Formula, Space group, System, Method, Result
Mn2Pt5Ge, #55, (201) surface, r2SCAN, surface energy per unit area 1.5 J/m2
Rb2Zn3GeAs4, #21, -, "r2SCAN, with faces that a learned potential relaxed and DFT didn't", formation energy of a 5 nm nanoparticle from MLIP-relaxed slabs (no DFT relaxation) -0.320 eV per atom